DFT results

[r2SCAN+rVV10] RuNF2 [Cc]: V/N = 11.9 A^3/atom
[PBEsol] La2Fe4SnGe3 [Amm2]: V/N = 17.7 A^3/atom